Computed values

Task: estimate the HSE06 result for a P-site vacancy neighboring Mg on the Ga site (V(P)–Mg(Ga)) in zinc-blende gallium phosphide [F-43m, no. 216] (charge +1, spin 1/2, about C3v symmetry, nucleus: P with 4 Ga at 2.36 Å, 5.77 Å from the atom with the most spin, mean of 6 alike) (remark: this charge is never the stable one; the isotropic part lacks core polarization).
Answer: isotropic hfcc a(³¹P) 13.4 MHz and anisotropic part of the ³¹P hyperfine tensor, (A∥ − a_iso)/2 1.23 MHz